Calculated properties

formula & system & functional & remark & single-point removal energy of neutral SiF$_2$ with no geometry optimization [eV] \\
\hline
initially bare Si(100), with buckled dimers (p(2×2)), then modified (added F: 10.2 per nm²) & recoil ejection of SiF2 from the surface, kick along the outward normal to the group SiF2 as a whole, which has 2 Si-Si bonds to the surface and whose Si lies 1.49 Å below the highest atom, 1.18 nm² cell at 0 K & r2SCAN & this method missed its lab check on differences between elements' cohesive energies & 3.45 \\